Computed values

one-shot HSE06 on r2SCAN+rVV10 orbitals and geometries predicts that a free-standing (001) film of 6 cation layers cut from monoclinic (P21/c) HfO2 (2×1 cell, bare, doped with 1 Ti for Hf per 53 Å² cell, dopants in the second cation layer) (remark: not checked against measurements) has a solution energy (taking up rutile TiO2 and giving off monoclinic HfO2) of 0.158 eV per Ti. LDA on r2SCAN+rVV10 geometries predicts that a polar o-phase (Pca21) ZrO₂ (001) film with 6 layers of metal ions and vacuum on both sides (polar axis c, 1×2 cell, with 2 × (OH⁻ added on the positive face and H⁺ added on the negative face), doped with 1 Ti for Zr per 53 Å² cell, dopants in the outermost cation layer at the polarization's positive face) (remark: not checked against measurements) has a solution energy (taking up rutile TiO2 and giving off monoclinic ZrO2) of -0.658 eV per Ti. LDA on r2SCAN+rVV10 geometries gives a freestanding (101)-oriented tetragonal Hf₀.₅Zr₀.₅O₂ (P42/nmc) thin film with a thickness of 6 cation layers (indexed on a 3.6 × 3.6 × 5.2 Å cell, Hf and Zr in alternate planes, bare, doped with 1 Ti for Hf per 45 Å² cell, dopants in the middle layers) (remark: not checked against measurements) a solution energy (taking up rutile TiO2 and giving off monoclinic HfO2) of 0.170 eV per Ti and a magnitude of the change on doping in the vacuum-level step of 0.02 eV.